Simulation summary

Within GGA-PBEsol, the TaMoO$_{4}$(100) surface (Cmmm) (13.9 Å film) is found to have a density of electronic states g(E) within roughly 0.2 eV on either side of the Fermi level of 0.474 states/eV per atom.